Crystal  Symmetry  Theory  Result
half-doped lanthanum strontium manganite  I$\bar{4}$2m, No. 121  r²SCAN+U  L* (CIELAB colour) 49; color coordinate a* 10; CIE 1976 b* coordinate 25; CIE 1976 a,b chroma 27
Ba$_{2}$Ag$_{3}$Au  Fmmm, No. 69  r2SCAN  product of resistivity and electron mean free path along the least favourable axis 35.3 ×10⁻¹⁶ Ω m²
CaLaPt$_{10}$  Pmmm, No. 47  r2SCAN  second-order elastic constant C$_{11}$ 372 GPa; second-order elastic constant C$_{12}$ 134 GPa; second-order elastic constant C$_{13}$ 133 GPa; second-order elastic constant C$_{22}$ 272 GPa; second-order elastic constant C$_{23}$ 137 GPa; second-order elastic constant C$_{33}$ 275 GPa
Sr2AgAu6Al  C2/m  r2SCAN  number of 4d electrons per silver atom in filled states 9.9; occupied Ag 4d band centre relative to E$_{F}$ -4.85 eV; number of 5d electrons per gold atom in filled states 9.8; occupied Au 5d band centre relative to E$_{F}$ -4.71 eV; number of 3p electrons per aluminum atom in filled states 2.6; occupied Al 3p band centre relative to E$_{F}$ -3.57 eV